GGA-PBEsol gives Ba1 C1 Ca1 F2 O3 (P63/mmc, #194) a hole mass (harmonic mean over directions) of 1.247 m_e, a shear modulus (Hill average) of 34.87 GPa, a Young's modulus (Hill average) of 88.20 GPa, a Poisson's ratio (Hill average) of 0.265 and a longitudinal speed of sound in a polycrystal of 5.013 km/s.
GGA-PBEsol gives C1 O8 Si3 (C2, #5) (remark: doubtful) a hole mass (harmonic mean over directions) of 5.606 m_e.
GGA-PBEsol predicts that Cd3 Hg1 S3 Te1 (R3m, #160) (remark: doubtful: the gap is so narrow that the bands may be inverted) has a hole mass (harmonic mean over directions) of 0.119 m_e.
GGA-PBEsol gives Cd4 Mg1 O5 (I-4, #82) (remark: doubtful: the gap is so narrow that the bands may be inverted) a hole mass (harmonic mean over directions) of 0.201 m_e.
r2SCAN meta-GGA predicts that SrH2SnO2BrCl (Cm) (remark: doubtful: two programs disagree under PBEsol) has a hole mass (harmonic mean over directions) of 1.625 m_e.
vdW-DF gives S3 Se3 Sn2 Zr1 (P3m1, #156) (remark: doubtful: the gap is so narrow that the bands may be inverted) a hole mass (harmonic mean over directions) of 0.270 m_e.
GFN1-xTB (tight binding) gives Ag4 Br1 I3 (I-42m, #121) a hole mass (harmonic mean over directions) of 0.746 m_e, a shear modulus (Hill average) of 8.37 GPa, a Young's modulus (Hill average) of 23.49 GPa, an elastic constant C11 of 47.56 GPa and an elastic constant C12 of 36.94 GPa.
optB88-vdW predicts that Mg5 S1 Se4 (R3m, #160) has a hole mass (harmonic mean over directions) of 0.639 m_e.